DFT results

## diamond cubic silicon [Fd-3m], Tl at a substitutional site (TlSi), charge 0, spin 1/2, about C3v symmetry, nucleus: Si with 3 Si at 2.33 Å and 1 Tl at 2.64 Å, with the most spin
r2SCAN on HSE06 geometries results
remark: probably depends on the cell's size; the isotropic part lacks core polarization
A_iso(²⁹Si): -38.9 MHz
²⁹Si dipolar hyperfine coupling T (A∥ = a_iso + 2T): -21.3 MHz